amorphous HfO2 with 6.7 OH per nm², 1,3-dimethylimidazol-2-ylidene adsorbed, 1.19 nm² cell by transition-state theory on r2SCAN+rVV10 (remark: not checked against measurements; one patch of a glass that a learned potential made) => Arrhenius activation energy of molecular desorption at 250 °C 1.57 eV, log10 of the prefactor of molecular desorption in s⁻¹ at 250 °C 17.8, lg(k_des/s⁻¹), molecular desorption, T = 150 °C -0.9, lg(k_des/s⁻¹), molecular desorption, T = 250 °C 2.7, lg(k_des/s⁻¹), molecular desorption, T = 350 °C 5.1, lg(k_des/s⁻¹), molecular desorption, T = 450 °C 6.8
HCOOH adsorbed on hydroxylated hexagonal La2O3(0001), with 10.0 OH per nm², coverage 0.83 per nm², reacted: split into CHO2 (on La) and H (on O), 1 O-H bond opened by RPBE-D3//r2SCAN+rVV10 (remark: not checked against measurements; one of several forms of this termination; the surface is metastable, as it has a lower form; other products may be lower) => energy of reactive adsorption from the gas phase, negative for exothermic adsorption -1.64 eV
elementary step Mo(OH)Cl4* + * → MoOCl4* + H* on Mo3Si(110) with Si termination by harmonic transition-state theory on rev-vdW-DF2 (remark: this method missed its lab check on barriers) => log10 of the rate constant of the forward reaction in s⁻¹ at 200 °C 4.0, log10 of the rate constant of the forward reaction in s⁻¹ at 300 °C 5.6, log10 of the rate constant of the forward reaction in s⁻¹ at 400 °C 6.7, common logarithm of the rate constant of the back reaction in s⁻¹ per site, at 300 °C and unit coverages 5.3
ordered Hf0.5Zr0.5O2 (#7), interstitial H atom adjacent to F substituting for O (H_i–F_O), polar orthorhombic phase, Hf and Zr in alternate (001) planes, charge -1, spin 1/2, on the O site with 1 Hf and 2 Zr at a mean 2.11 Å, about C1 symmetry, nucleus: O with 2 Zr at 2.06 to 2.17 Å and 1 Hf at 2.11 Å, 3.71 Å from the atom with the most spin by hybrid DFT (HSE06) (remark: this charge is never the stable one) => smallest-magnitude principal value of the ¹⁷O hyperfine tensor 0.08 MHz, intermediate-magnitude principal value of the ¹⁷O hyperfine tensor 0.28 MHz, largest-magnitude principal value of the ¹⁷O hyperfine tensor -9.30 MHz, core correction A1c to the ¹⁷O Fermi-contact hyperfine coupling 1.99 MHz
non-polar orthorhombic (Pbcn) HfO2 with Ce on 12.5% of the cation sites, with the dopants clustered on neighbouring sites, σ = 0, Hf28Ce4O64 supercell by r2SCAN+rVV10 => effective coordination number (ECN) of Ce 6.0, mean bond length at Ce sites 2.247 Å, effective coordination number (ECN) of Hf 5.8, mean bond length at Hf sites 2.084 Å, effective coordination number (ECN) of O 2.9, mean bond length at O sites 2.099 Å
the reaction Cu(C2H5)* + H* → Cu* + C2H6* on Al-terminated θ-CuAl2(001) by harmonic transition-state theory on RPBE//rev-vdW-DF2 (remark: the surface itself rearranges) => common logarithm of the rate constant of the back reaction in s⁻¹ per site, at 300 °C and unit coverages 2.7
Ru(0001), with a full layer of H in fcc hollows, C atom (in C6H12; bonded to H and 2 C, and to Ru of the surface; C-C 1.49 to 1.53 Å, C-surface Ru 2.17 Å) of reacted 3-hexyne (turned into C6H11 (with H from the slab, on H and Ru)), coverage 0.99 per nm² by PBEsol ΔSCF on r2SCAN+rVV10 geometries (remark: its lab check passed, but had no case like this; other products may be lower) => C 1s core-level binding energy (CLBE, Fermi-level reference, aligned to one measured peak) 283.35 eV
ionizing collision of an electron with a free SnF3Cl molecule producing SnF2Cl + F⁺ + 2e by B2GP-PLYP-D3(BJ)//ωB97X-D3(BJ) (remark: not checked against measurements) => thermochemical onset at 0 K 21.90 eV
one absorbed water molecule (undissociated or split into a hydroxyl pair) in amorphous InGaZnO4 at a reduced mass density of 5.53 g/cm³, at a site beside a void where it rests at charge 0 as two hydroxyls, with O bonded to Zn at 1.96 Å, In at 2.22 Å, and O bonded to In at 2.23 Å, In at 2.23 Å, In at 2.57 Å, Fermi level at the conduction band minimum, against water vapour by hybrid DFT (HSE06) (remark: a learned potential made the glass; not checked against measurements, and a related check on crystals missed; without dispersion; one site in one model; includes a lasting rearrangement of the glass) => E^f (q = 0) -1.18 eV
rutile SnO2 (P42/mnm), C on Sn's site, neutral, C relaxed off the site, like an interstitial beside a vacancy, averaged over directions by PBEsol (partly with r2SCAN force constants) + T-matrix and Boltzmann transport (remark: the same calculation in r2SCAN missed its lab check) => defect density threshold for 10% suppression of κph at T = 300 K 8.1e+18 cm⁻³, defect density threshold for 50% suppression of κph at T = 300 K 1.1e+20 cm⁻³
*ScI3 → *ScI2 + *I on the Al/Sc-terminated Al3Sc(111) facet by rev-vdW-DF2 (remark: this method missed its lab check) => reaction barrier measured from the adsorbed reactant 0.69 eV, ETS − E(gas-phase reactant) -2.90 eV
C + Sc system (two neutral atoms in free space), in the lowest electronic state located by scalar-relativistic r2SCAN => ΔE from the lowest to the next-lowest electronic configuration found at R = 0.8 Å 0.76 eV
N dangling bond (backed by three Ga) with O in place of the N near the interface of SiO2 on the polar faces of GaN, 1.0 Å into the GaN from its (000-1) nitrogen-face interface with SiO2 (interface 2) by hybrid DFT (HSE06) (remark: one site in one model; shallow levels aren't counted) => thermodynamically stable charge state for all Fermi levels in the GaN gap 0.00 e
L12 ScGa3 (Pm-3m), (001) top surface, current along [100], single crystal with fully diffuse surfaces by r2SCAN + a Boltzmann size-effect model (remark: not checked against measurements; its bulk resistivity comes from a calculation that missed its lab check) => ρ(295 K) of a square wire, w = h = 5 nm 32.7 μΩ-cm, ρ(295 K) of a square wire, w = h = 10 nm 22.5 μΩ-cm, ρ(295 K) of a square wire, w = h = 20 nm 17.3 μΩ-cm
gas-phase ion-pair process e⁻ + SeO(OH) → SeO⁺ + OH⁻ + e⁻ by B2GP-PLYP-D3(BJ)//ωB97X-D3(BJ) (remark: not checked against measurements) => thermochemical onset at 0 K 10.63 eV
SiH4 adsorbed on Si-terminated IrSi(011) (axes b < a < c) by detailed balance with unit sticking on r2SCAN+rVV10//rev-vdW-DF2 (remark: the same calculation in rev-vdW-DF2 missed its lab check on binding energies; some starts fell apart, so it may be short-lived) => log10 of the thermal desorption rate constant k_des in s⁻¹ at 200 °C 11.2, log10 of the thermal desorption rate constant k_des in s⁻¹ at 300 °C 11.5, log10 of the thermal desorption rate constant k_des in s⁻¹ at 400 °C 11.7